Simulation summary

Compound & Space group & Theory & Largest single-site spin moment (m_max) [μB] \\
\hline
VW2NbS8 & Pmm2 & HSE06 hybrid DFT & 1.218 \\